Holes in the valence band of monoclinic CuAlTeS (Cc) was studied in r2SCAN with spin–orbit coupling, where its absolute Seebeck coefficient S(T = 300 K) at doping level N = 1e+18 cm⁻³ equals 449 μV/K, its absolute Seebeck coefficient S(T = 300 K) at doping level N = 1e+19 cm⁻³ equals 258 μV/K, its absolute Seebeck coefficient S(T = 300 K) at doping level N = 1e+20 cm⁻³ equals 107 μV/K and its absolute Seebeck coefficient S(T = 300 K) at doping level N = 1e+21 cm⁻³ equals 70 μV/K.
Within r2SCAN with spin–orbit coupling, electrons in Mg7Si8O22(O2) (C2/m) (remark: The electrons are so heavy that they may hop rather than move in bands, which the calculation assumes) is found to have an absolute Seebeck coefficient S(T = 300 K) at doping level N = 1e+18 cm⁻³ of -685 μV/K, an absolute Seebeck coefficient S(T = 300 K) at doping level N = 1e+19 cm⁻³ of -486 μV/K, an absolute Seebeck coefficient S(T = 300 K) at doping level N = 1e+20 cm⁻³ of -287 μV/K and an absolute Seebeck coefficient S(T = 300 K) at doping level N = 1e+21 cm⁻³ of -72 μV/K.